Computed values

formula, space group, case, theory, remark, result
Re2HgGa, P4/mmm, -, r2SCAN, -, crystallographic density Dx 16.59 g/cm3; mean nearest-neighbour distance 2.664 Å; unit-cell parameter a 3.107 Å; c-axis lattice parameter 6.664 Å; average distance from the Hg site to its 14 nearest neighbors 3.071 Å
ordered InSe0.5S0.5, R3m, under 4 GPa pressure, PBE+D3(BJ), -, volume change -9.254 %
Ga3NPAs, P3m1, -, PBEsol, -, enthalpy of formation -0.18 eV per atom
antiperovskite La3InN, -, -, MACE-MPA-0 (machine-learned potential), without LO-TO splitting, highest-frequency Γ mode without LO–TO splitting 170 cm-1
NbMoSe2S2, P3m1, P3m1 atomic arrangement with 40% mixed pairs, PBE+D3(BJ), -, unit-cell parameter a 3.286 Å; c-axis lattice parameter 12.26 Å; crystallographic density Dx 5.953 g/cm3; mean nearest-neighbour distance 2.475 Å
rock salt mercury telluride, Fm-3m, -, MS2, -, D(E) averaged from about 0.2 eV below to about 0.2 eV above EF 0.584 states/eV per atom; avg. Fermi velocity vF 7.930 10⁵ m/s
YSc2N3, I4/mmm, (001) in-plane biaxial strain of +1.6%, LAK, -, volume per atom 13.2 Å3/atom
Pb2ZrNbO6, Fm-3m, +2.25% [110]/[001] shear strain, MACE-MPA-0 (machine-learned potential), -, strain-induced change in total energy -18.82 meV/atom; shear component of the stress tensor 0.626 GPa